First-principles data

[r²SCAN] Ag at the coincidence interface of Mo(110) with N-terminated TiN(111), one solute atom per 0.98 nm², matched at 14:13 surface cells, rotated by 0.8°, TiN strained by 0.2% and -2.7% (remark: not checked against measurements; an idealized interface, with no sites tried inside the TiN; the fracture surfaces are metastable): E_seg^FS, solute from a bulk substitutional site in Mo to the Mo fracture surface (negative = binding) = -2.38 eV
[r²SCAN] Y at the bcc Mo Σ11 (332)[1-10] symmetric tilt boundary, solute concentration at the boundary of 1 atom/0.93 nm² (remark: not checked against measurements): solute segregation energy at the fracture surface, lowest-energy site of both surfaces, relative to a substitutional site in bulk Mo (negative means attraction to the surface) = -3.50 eV